DFT results

Crystal  Space group  System  Method  ρ_calc [g/cm3]
Ba3SrTi4O12  R3m  spin-paired calculation  r2SCANh  5.80